Computed values

- BaGdCuTe3 in Cmcm, #63: DFT (PBE) calculated smallest direct gap 0.70 eV